{"formula": "amorphous GaZnO_x (Ga/Zn = 1/2)", "case": "14 non-hydroxyl O atoms (those within 4 Å of the defect) at interstitial H (charge +1; as a hydroxyl; nearest metals Zn at 2.5 Å, Zn at 2.7 Å, Zn at 2.8 Å, Ga at 2.8 Å and Ga at 3.1 Å)", "xc": "DFT-r2SCAN", "remark": "not checked against measurements; a learned potential made the glass; includes a lasting rearrangement of the glass; without the cell's charged background, about 0.2 eV higher per unit of positive charge", "mean initial-state chemical shift in O 1s binding energy with respect to the same sites in the defect-free host [eV]": 0.07}
{"formula": "amorphous In-Ga-Zn oxide (In:Ga:Zn = 2:1:2)", "case": "12 O atoms (those within 4 Å of the defect) at an O vacancy holding one H (charge -1; as H on metal; the missing O was bonded to 2 Ga and 1 Zn; nearest metals Zn at 1.7 Å, Ga at 1.8 Å, Ga at 2.6 Å, Zn at 2.9 Å and In at 3.2 Å)", "xc": "DFT-r2SCAN", "remark": "not checked against measurements; a learned potential made the glass; it may ionize in a larger cell; metals trap two of the electrons, and in HSE06 such forms are almost never as stable as charge +1; includes a lasting rearrangement of the glass; without the cell's charged background, about 0.2 eV higher per unit of positive charge", "mean initial-state chemical shift in O 1s binding energy with respect to the same sites in the defect-free host [eV]": -0.09}
{"formula": "monoclinic HfO2(010) between Pt(111) electrodes", "case": "model's 4 O atoms bonded to three Hf and one Pt in the monoclinic HfO2(010) in a stack", "xc": "PBEsol on r²SCAN geometries", "remark": "atoms' shifts narrowly missed their lab check; one small model of the interface; the shift's zero is unsure by a few tenths of an eV", "mean O 1s binding energy shift in the initial-state approximation with respect to the average line position in monoclinic HfO₂(010) at 3 to 5.5 Å from the metal [eV]": 0.49, "min. initial-state O 1s BE shift vs. the mean line in m-HfO₂(010) at 3–5.5 Å from the metal [eV]": 0.33, "highest initial-state ΔEB(O 1s) relative to the mean EB between 3 and 5.5 Å from the metal in monoclinic HfO₂(010) [eV]": 0.59}
{"formula": "reduced-density amorphous InGaZnO₄ (ρ = 4.75 g cm⁻³)", "case": "10 O atoms (those within 4 Å of the defect) at interstitial H (charge -1; as H on metal; nearest metals Ga at 1.7 Å, Zn at 1.7 Å, Zn at 3.4 Å, In at 3.6 Å and Zn at 3.6 Å)", "xc": "DFT-r2SCAN", "remark": "not checked against measurements; a learned potential made the glass; usually not the lowest form at this charge; without the cell's charged background, about 0.2 eV higher per unit of positive charge", "mean initial-state chemical shift in O 1s binding energy with respect to the same sites in the defect-free host [eV]": -0.35}
{"formula": "amorphous HfO2 on amorphous InGaZn4O7", "case": "model's 2 O atoms bonded to three Zn in the amorphous InGaZn4O7 in a stack", "xc": "PBEsol on HSE06 geometries", "remark": "atoms' shifts narrowly missed their lab check; one small model of the interface", "mean initial-state O 1s binding energy shift relative to the average in the amorphous InGaZn₄O₇ interior [eV]": -0.37, "minimum initial-state O 1s core-level shift relative to the mean line inside the amorphous InGaZn₄O₇ [eV]": -0.55, "max. initial-state O 1s BE shift (vs. mean BE inside the a-InGaZn₄O₇) [eV]": -0.19}
{"formula": "amorphous multicomponent oxide with In, Ga and Zn cations in a mole ratio of 3:1:2", "case": "12 non-hydroxyl O atoms (those within 4 Å of the defect) at interstitial H (charge +1; as a hydroxyl; nearest metals In at 2.4 Å, In at 2.6 Å, In at 2.8 Å, In at 2.9 Å and In at 3.4 Å)", "xc": "DFT-r2SCAN", "remark": "not checked against measurements; a learned potential made the glass; without the cell's charged background, about 0.2 eV higher per unit of positive charge", "mean initial-state chemical shift in O 1s binding energy with respect to the same sites in the defect-free host [eV]": -0.01}
{"formula": "amorphous InZnO_x (In/Zn = 1/5)", "case": "11 O atoms (those within 4 Å of the defect) at interstitial H (charge -1; as H on metal; nearest metals Zn at 1.6 Å, Zn at 1.7 Å, Zn at 2.7 Å, Zn at 2.7 Å and Zn at 2.8 Å)", "xc": "DFT-r2SCAN", "remark": "not checked against measurements; a learned potential made the glass; usually not the lowest form at this charge; without the cell's charged background, about 0.2 eV higher per unit of positive charge", "mean initial-state chemical shift in O 1s binding energy with respect to the same sites in the defect-free host [eV]": -0.13}
{"formula": "amorphous multicomponent oxide with In, Ga and Zn cations in a mole ratio of 4:2:3", "case": "96 O atoms, sample 4, generated by quenching, no defect introduced", "xc": "DFT-r2SCAN", "remark": "not checked against measurements; a learned potential made the glass", "mean O 1s core-level binding-energy shift in the initial-state approximation for the 8 sites coordinated by 2 In and 1 Ga, referenced to the mean of all O sites [eV]": 0.05, "mean O 1s core-level binding-energy shift in the initial-state approximation for the 5 sites coordinated by 2 In and 2 Ga, referenced to the mean of all O sites [eV]": 0.28, "initial-state O 1s core-level shift (CLS) averaged over the 7 sites bonded to 2 In, 1 Ga and 1 Zn and referenced to the mean binding energy of all O sites [eV]": -0.03, "mean O 1s core-level binding-energy shift in the initial-state approximation for the 3 sites coordinated by 2 In and 1 Zn, referenced to the mean of all O sites [eV]": -0.54, "mean O 1s core-level binding-energy shift in the initial-state approximation for the 15 sites coordinated by 2 In and 2 Zn, referenced to the mean of all O sites [eV]": 0.02, "initial-state O 1s core-electron binding energy (CEBE) relative to the mean of all O atoms, averaged across the 3 with bonds to 3 In [eV]": -0.33}
{"formula": "Al-doped HfO₂/SiO₂/Si(001)", "case": "model's 31 O atoms bonded to three Hf in the amorphous HfO2 in a stack", "xc": "PBEsol on HSE06 geometries", "remark": "atoms' shifts narrowly missed their lab check; one small model of the interface; includes this model's interface dipole", "average initial-state O 1s XPS shift from the mean binding energy inside the amorphous SiO₂ on the top side of the channel [eV]": 0.38, "lowest initial-state O 1s chemical shift referenced to the average binding energy in the interior of the amorphous SiO₂ on the upper channel surface [eV]": 0.00, "max. initial-state O 1s BE shift vs. the mean line inside a-SiO₂ on the channel's top face [eV]": 0.78}
{"formula": "amorphous multicomponent oxide with In, Ga and Zn cations in a mole ratio of 1:1:2", "case": "9 non-hydroxyl O atoms (those within 4 Å of the defect) at interstitial H (charge -1; as a hydroxyl; nearest metals In at 2.5 Å, In at 2.6 Å, In at 2.8 Å, Zn at 2.8 Å and Ga at 3.0 Å)", "xc": "DFT-r2SCAN", "remark": "not checked against measurements; a learned potential made the glass; metals trap two of the electrons, and in HSE06 such forms are almost never as stable as charge +1; includes a lasting rearrangement of the glass; without the cell's charged background, about 0.2 eV higher per unit of positive charge", "mean initial-state chemical shift in O 1s binding energy with respect to the same sites in the defect-free host [eV]": 0.13}
{"formula": "amorphous multicomponent oxide with In, Ga and Zn cations in a mole ratio of 1:3:6", "case": "11 O atoms (those within 4 Å of the defect) at an O vacancy (charge +2; the missing O was bonded to 2 Ga and 2 Zn; nearest metals Zn at 2.4 Å, Ga at 2.4 Å, Zn at 2.5 Å, Ga at 3.0 Å and Zn at 3.1 Å)", "xc": "DFT-r2SCAN", "remark": "not checked against measurements; a learned potential made the glass; without the cell's charged background, about 0.2 eV higher per unit of positive charge", "mean initial-state chemical shift in O 1s binding energy with respect to the same sites in the defect-free host [eV]": 0.19}
{"formula": "Al2O3 on 4H-SiC(0001)", "case": "model's 8 O atoms bonded to two Al and one Si in the amorphous Al2O3 in a stack", "xc": "PBEsol on HSE06 geometries", "remark": "atoms' shifts narrowly missed their lab check; one small model of the interface", "mean initial-state O 1s binding energy shift relative to the average in the amorphous Al₂O₃ interior [eV]": -0.02, "minimum initial-state O 1s core-level shift relative to the mean line inside the amorphous Al₂O₃ [eV]": -0.36, "max. initial-state O 1s BE shift (vs. mean BE inside the a-Al₂O₃) [eV]": 0.50}
{"formula": "amorphous InZnO_x (In/Zn = 1/1)", "case": "12 O atoms (those within 4 Å of the defect) at an O vacancy (charge +2; the missing O was bonded to 2 In and 2 Zn; nearest metals Zn at 2.3 Å, In at 2.5 Å, In at 2.7 Å, Zn at 3.1 Å and Zn at 3.2 Å)", "xc": "DFT-r2SCAN", "remark": "not checked against measurements; a learned potential made the glass; without the cell's charged background, about 0.2 eV higher per unit of positive charge", "mean initial-state chemical shift in O 1s binding energy with respect to the same sites in the defect-free host [eV]": 0.18}
{"formula": "amorphous ZrO2 between TiN(001) electrodes", "case": "model's 9 O atoms bonded to two Zr and one Ti in the amorphous ZrO2 in a stack", "xc": "PBEsol on r²SCAN geometries", "remark": "atoms' shifts narrowly missed their lab check; one small model of the interface; the stack has a lower, rebuilt form; the shift's zero is unsure by a few tenths of an eV", "O 1s ΔBE (initial state, mean) vs. the a-ZrO₂ average at 3–5.5 Å from the metal [eV]": -0.11, "lowest initial-state O 1s chemical shift referenced to the mean peak position in amorphous ZrO₂ between 3 and 5.5 Å from the metal [eV]": -0.31, "max. initial-state O 1s BE shift vs. the mean BE in a-ZrO₂, 3–5.5 Å from the metal [eV]": 0.04}
{"formula": "amorphous HfO2 on amorphous InGaZnO4", "case": "model's 2 O atoms bonded to two Ga and two In in the amorphous InGaZnO4 in a stack", "xc": "PBEsol on HSE06 geometries", "remark": "atoms' shifts narrowly missed their lab check; one small model of the interface", "mean initial-state O 1s binding energy shift relative to the average in the amorphous InGaZnO₄ interior [eV]": 0.24, "minimum initial-state O 1s core-level shift relative to the mean line inside the amorphous InGaZnO₄ [eV]": 0.21, "max. initial-state O 1s BE shift (vs. mean BE inside the a-InGaZnO₄) [eV]": 0.28}
{"formula": "Hf₀.₅Zr₀.₅O₂/SiO₂/(001) Si heterostructure", "case": "model's 19 O atoms bonded to two Hf and one Zr in the amorphous Hf0.5Zr0.5O2 in a stack", "xc": "PBEsol on HSE06 geometries", "remark": "atoms' shifts narrowly missed their lab check; one small model of the interface; includes this model's interface dipole", "average initial-state O 1s XPS shift from the mean binding energy inside the amorphous SiO₂ on the top side of the channel [eV]": -0.11, "lowest initial-state O 1s chemical shift referenced to the average binding energy in the interior of the amorphous SiO₂ on the upper channel surface [eV]": -0.45, "max. initial-state O 1s BE shift vs. the mean line inside a-SiO₂ on the channel's top face [eV]": 0.37}